Simulation summary

the gas-phase reaction Si(CH3)3(OCH3) + Si(OH)(OSiH3)3 → Si(CH3)3(OSi(OSiH3)3) + CH3OH (second reactant: a molecular model of a lone silanol; surface modeled: silica) was studied in transition-state theory with Eckart tunneling on PBE0-D3(BJ)//ωB97X-D3(BJ) (remark: not checked against measurements), where its common logarithm of the high-pressure limiting rate coefficient in cm³ molecule⁻¹ s⁻¹ at 100 °C equals -30.2, its common logarithm of the high-pressure limiting rate coefficient in cm³ molecule⁻¹ s⁻¹ at 200 °C equals -27.5, its common logarithm of the high-pressure limiting rate coefficient in cm³ molecule⁻¹ s⁻¹ at 300 °C equals -25.8 and its common logarithm of the high-pressure limiting rate coefficient in cm³ molecule⁻¹ s⁻¹ at 400 °C equals -24.5. Within transition-state theory with Eckart tunneling on CCSD(T)//ωB97X-D3(BJ), IrCl(CO)$_3$ + H$_2$ → IrH$_2$Cl(CO)$_3$ (gas phase, oxidative addition) (remark: the same calculation in ωB97M-V missed its lab check on rates; may be far slower at low pressure; its basis overbinds saddles with such heavy atoms, so the barrier is probably too low) is found to have a common logarithm of the high-pressure limiting rate coefficient in cm³ molecule⁻¹ s⁻¹ at 100 °C of -19.6, a common logarithm of the high-pressure limiting rate coefficient in cm³ molecule⁻¹ s⁻¹ at 200 °C of -17.9, a common logarithm of the high-pressure limiting rate coefficient in cm³ molecule⁻¹ s⁻¹ at 300 °C of -16.8 and a common logarithm of the high-pressure limiting rate coefficient in cm³ molecule⁻¹ s⁻¹ at 400 °C of -16.1. Within transition-state theory with Eckart tunneling on PW6B95-D3(BJ)//ωB97X-D3(BJ), the gas-phase silylation CoCl2 + SiH4 → Co(SiH3)Cl + HCl (remark: not checked against measurements) is found to have a common logarithm of the high-pressure limiting rate coefficient in cm³ molecule⁻¹ s⁻¹ at 100 °C of -29.0, a common logarithm of the high-pressure limiting rate coefficient in cm³ molecule⁻¹ s⁻¹ at 200 °C of -25.2, a common logarithm of the high-pressure limiting rate coefficient in cm³ molecule⁻¹ s⁻¹ at 300 °C of -22.6 and a common logarithm of the high-pressure limiting rate coefficient in cm³ molecule⁻¹ s⁻¹ at 400 °C of -20.8. the bimolecular gas-phase insertion step SiH$_2$ + SiH$_4$ → Si$_2$H$_6$ was studied in transition-state theory with Eckart tunneling on PW6B95-D3(BJ)//ωB97X-D3(BJ) (remark: the same calculation in ωB97M-V missed its lab check on rates; part of the path wasn't followed, so the barrier may be higher; overstated, as the saddle lies below the reactants; may be far slower at low pressure), where its common logarithm of the high-pressure limiting rate coefficient in cm³ molecule⁻¹ s⁻¹ at 100 °C equals -9.3, its common logarithm of the high-pressure limiting rate coefficient in cm³ molecule⁻¹ s⁻¹ at 200 °C equals -9.2, its common logarithm of the high-pressure limiting rate coefficient in cm³ molecule⁻¹ s⁻¹ at 300 °C equals -9.2 and its common logarithm of the high-pressure limiting rate coefficient in cm³ molecule⁻¹ s⁻¹ at 400 °C equals -9.3. Within transition-state theory with Eckart tunneling on ωB97M-V//ωB97X-D3(BJ), the gas-phase reaction MoOCl4 + HOSiH2OSiH2OH → MoO(OSiH2OSiH2OH)Cl3 + HCl (second reactant: a molecular model of a pair of neighbouring silanols; surface modeled: silica) (remark: not checked against measurements; a proton relay through the neighboring OH wasn't searched, and can be far lower) is found to have a common logarithm of the high-pressure limiting rate coefficient in cm³ molecule⁻¹ s⁻¹ at 100 °C of -16.7, a common logarithm of the high-pressure limiting rate coefficient in cm³ molecule⁻¹ s⁻¹ at 200 °C of -16.5, a common logarithm of the high-pressure limiting rate coefficient in cm³ molecule⁻¹ s⁻¹ at 300 °C of -16.4 and a common logarithm of the high-pressure limiting rate coefficient in cm³ molecule⁻¹ s⁻¹ at 400 °C of -16.3. the gas-phase abstraction Ir(MeCp)(chd) + NH2 → Ir(cyclo[CH2CHCHCHCHCH])(MeCp) + NH3 (chd: 1,3-cyclohexadiene) was studied in transition-state theory with Eckart tunneling on ωB97M-V//ωB97X-D3(BJ) (remark: not checked against measurements), where its common logarithm of the high-pressure limiting rate coefficient in cm³ molecule⁻¹ s⁻¹ at 100 °C equals -15.7, its common logarithm of the high-pressure limiting rate coefficient in cm³ molecule⁻¹ s⁻¹ at 200 °C equals -15.3, its common logarithm of the high-pressure limiting rate coefficient in cm³ molecule⁻¹ s⁻¹ at 300 °C equals -15.0 and its common logarithm of the high-pressure limiting rate coefficient in cm³ molecule⁻¹ s⁻¹ at 400 °C equals -14.8. Within transition-state theory with Eckart tunneling on CCSD(T)//ωB97X-D3(BJ), the vapor-phase conversion of InF$_3$ and CH$_3$ into InF$_2$ and CH$_3$F by an abstraction mechanism (remark: this method's rates of abstraction were about tenfold off measurements; its basis overbinds saddles with such heavy atoms, so the barrier is probably too low) is found to have a common logarithm of the high-pressure limiting rate coefficient in cm³ molecule⁻¹ s⁻¹ at 100 °C of -23.3, a common logarithm of the high-pressure limiting rate coefficient in cm³ molecule⁻¹ s⁻¹ at 200 °C of -20.9, a common logarithm of the high-pressure limiting rate coefficient in cm³ molecule⁻¹ s⁻¹ at 300 °C of -19.3 and a common logarithm of the high-pressure limiting rate coefficient in cm³ molecule⁻¹ s⁻¹ at 400 °C of -18.1. the bimolecular gas-phase insertion step SiCl$_2$ + BCl$_3$ → BCl$_2$SiCl$_3$ was studied in transition-state theory with Eckart tunneling on r2SCAN-D4//ωB97X-D3(BJ) (remark: the same calculation in ωB97M-V missed its lab check on rates; may be far slower at low pressure), where its common logarithm of the high-pressure limiting rate coefficient in cm³ molecule⁻¹ s⁻¹ at 100 °C equals -13.5, its common logarithm of the high-pressure limiting rate coefficient in cm³ molecule⁻¹ s⁻¹ at 200 °C equals -13.7, its common logarithm of the high-pressure limiting rate coefficient in cm³ molecule⁻¹ s⁻¹ at 300 °C equals -13.8 and its common logarithm of the high-pressure limiting rate coefficient in cm³ molecule⁻¹ s⁻¹ at 400 °C equals -13.8.